DFT results

| formula | case | theory | remark | result |
|---|---|---|---|---|
| decomposition of surface-bound SiHN(CH3)2 to surface-bound N(CH3)2 and SiH on silicon-terminated tetragonal MoSi2(112) | - | rev-vdW-DF2 | not checked against measurements; the surface itself rearranges | ΔE of reaction with adsorbates at infinite separation 0.02 eV |
| non-crystalline SiO2 with 4.1 surface OH groups per square nanometer | reaction O-H* + acetone → O-(acetone·H)*, cell footprint 1.45 nm² | HSE06-D3(BJ)//r2SCAN+rVV10 | not checked against measurements; one patch of a glass that a learned potential made; the slab has a lower form | reaction energy with the products still adsorbed and the surface annealed, referenced to the separated reactants -0.58 eV |
| Si(100)-(2×1), with one H on each dimer atom | etch step (*O)(*Si)(*SiH)SiH + H(g) → (*O)(*SiH)SiH2 + *Si• (H• breaking the Si-Si back bond; O inserted in one of its back bonds), 1.18 nm² cell | HSE06-D3(BJ)//r2SCAN+rVV10 | not checked against measurements | E_rxn (product minus isolated reactants) -1.44 eV |
| dissociation of adsorbed AlClI2 into adsorbed AlI2 and Cl on the Al/Ni-terminated NiAl(110) surface | - | rev-vdW-DF2 | this method puts whole depositions too far uphill; a pose with a barely broken bond is lower | ΔE of reaction with adsorbates at infinite separation 0.27 eV |